DFT results

Crystal, Space group, System, Method, Remark, Result
PtO(SO4), P21/c, -, r²SCAN+rVV10, -, formation energy from the elements -0.9 eV atom⁻¹
NaLaScTaO6, Pc, -, r2SCAN, -, calculated density 6.35 g/cm³; energy relative to competing phases -3 meV/atom; cohesive energy per atom 6.77 eV atom⁻¹
GeVF5, C2/c, -, r²SCAN+U, -, theoretical smallest direct gap 1.42 eV
Ni5Si11, Im-3m, no spin, r2SCAN, -, volume 13 A^3/atom
Ni3SiO5, P21/m, -, r²SCAN+U, -, largest atom-resolved magnetic moment 1.65 μB; Js 0.00 T; ferromagnetic stabilization energy relative to the lowest competing magnetic order -10 meV per magnetic atom
TaFeSi, Pnma, -, "r²SCAN with spin-orbit coupling, self-consistent", -, MAE per unit volume K in r2SCAN with self-consistent spin-orbit coupling 2.45 MJ/m³; magnetocrystalline anisotropy energy (MAE) per magnetic atom from self-consistent r²SCAN calculations 0.624 meV
BiAuSc2O6, Cmmm, -, r²SCAN+rVV10, -, net magnetic moment μ 0.0 μB per atom
KLaVWO6(10-11) surface, R-3, -, r2SCAN, -, specific surface energy 1.2 J m-2
NbAs2, C2/m, -, r2SCAN, -, net magnetic moment μ 0.0 μB per atom
Fe2VO5, C2/c, -, r²SCAN+U, not an altermagnet, transport spin polarization for the optimal current direction 0.00 %; maximal altermagnetic spin-splitting energy 0.00 eV; average altermagnetic spin splitting 0.000 eV
CoPd5Si2(101) surface, P21/m, -, r2SCAN, -, specific surface energy 1.5 J m-2
Cu3AsP, P4/nmm, -, r²SCAN+rVV10, -, theoretical bandgap 0.0 eV
Ni2Mo3N6, P63/mcm, -, r2SCAN, -, theoretical bandgap 0.0 eV
W6Ge, P4/mmm, -, r2SCAN, -, net magnetic moment μ 0.0 μB per atom
Sc2BeC2, I4/mmm, -, r²SCAN+rVV10, -, formation energy from the elements -0.5 eV atom⁻¹
Ba2BiNbO6, Fm-3m, -, r2SCAN, -, shear modulus G 60 GPa; Young modulus 156 GPa
MgHfAl, Imma, -, r2SCAN, -, largest atom-resolved magnetic moment 0.40 μB; Js 0.00 T; absolute value of the spin polarization at EF 0.00 %; ferromagnetic stabilization energy relative to the lowest competing magnetic order -5 meV per magnetic atom
ScCoRhSn, F-43m, -, r2SCAN, -, volume 16 A^3/atom
BNO4, P21, (001) surface, r²SCAN+rVV10, -, ionisation energy 8.7 eV
Bi2SnO6, Pna21, -, r2SCAN, -, calculated density 8.44 g/cm³; energy relative to competing phases 38 meV/atom; cohesive energy per atom 4.09 eV atom⁻¹
CuMgAlTe3, Cc, -, r²SCAN+rVV10, -, calculated density 4.73 g/cm³; energy relative to competing phases 29 meV/atom
L21 Ir2MnGa, -, -, r2SCAN, -, formation energy from the elements -0.5 eV atom⁻¹
Bi2Fe4O9, Pbam, -, "r²SCAN+U, by a search for non-collinear orders", -, net magnetisation with non-collinear spins allowed 0.00 μB per formula unit
LiLuScTaO6, Pm, -, r2SCAN, -, formation energy from the elements -3.4 eV atom⁻¹
LiMn2Zn(221) surface, F-43m, -, r2SCAN, -, specific surface energy 1.3 J m-2
Y2Sc2ZrP3, P4/nmm, -, r²SCAN+rVV10, -, volume 22 A^3/atom
Y2Mn3Ni(10-11) surface, R-3m, -, r2SCAN, -, specific surface energy 1.5 J m-2
Fe3AgAl2B3, Cmcm, -, PBEsol, -, calculated density 6.63 g/cm³; energy relative to competing phases 12 meV/atom; density of states at the Fermi level 0.47 per eV per atom
LaMnFeCrN4, P1, -, r2SCAN, -, formation energy from the elements -0.8 eV atom⁻¹
MgNiFeRuO6, R3, -, r²SCAN+U, -, net magnetic moment μ 0.0 μB per atom
MgGa2TiO6, Imma, -, r2SCAN, -, theoretical smallest direct gap 2.41 eV
NbAl2C3, R3m, -, r²SCAN+rVV10, -, calculated density 4.49 g/cm³; energy relative to competing phases 96 meV/atom; cohesive energy per atom 6.49 eV atom⁻¹; density of states at the Fermi level 0.14 per eV per atom